Simulation summary

Within DFT (PBEsol), ordered Sn0.5Ge0.5 in No. 51 (+1.6% axial strain along [100] at fixed cross-section) is found to have an average distance from each atom to its closest neighbor of 2.606 Å, a shortest Sn nearest-neighbour distance of 2.656 Å and a d_max from Sn to its first coordination shell of 2.793 Å.